Computed values

We ran AM05 on Pt3AlNi4 [#25] and found that its density of states within about 0.2 eV of the Fermi level is 1.323 states/eV per atom, its spin polarisation near the Fermi level is -59.28 % and its largest spin moment on one atom is 0.703 μB.